First-principles data

SevenNet-0 (machine-learned potential) gives SrCa6Ge (P4/mmm, #123) (remark: without LO-TO splitting) a highest zone-center phonon of 169 cm⁻¹.

MACE-MPA-0+D3(BJ) (machine-learned potential) gives Y2OSe2 (Pnma) (remark: without LO-TO splitting) a highest zone-center phonon of 471 cm⁻¹.

DFT (PBE) gives ZrMoN2 (P-6m2, #187) (ε = +1% along [1-100], all other strain components zero) a density of states within about 0.2 eV of the Fermi level of 0.524 states/eV per atom, a mean Fermi velocity of 2.564 10⁵ m/s, an energy relative to the unstrained cell of 1.464 meV/atom and a uniaxial stress, positive in tension of 4.370 GPa.

MS2 gives VN (P63/mmc) a theoretical band gap of 0.00 eV. In the lab, VN (NaCl type, Fm-3m) shows a band gap of 0 eV (a metal, no gap).